Computed values

nitrogen-on-oxygen substitutional defect in InGaZnO4 (amorphous), charge -1, as a nitride ion, with N bonded to Ga at 1.94 Å, Zn at 2.00 Å, In at 2.23 Å, In at 2.46 Å / r2SCAN meta-GGA (remark: a learned potential made the glass) / highest harmonic wavenumber of the defect's atoms, with the host held 573 cm-1 / Bader charge of that N -1.61 e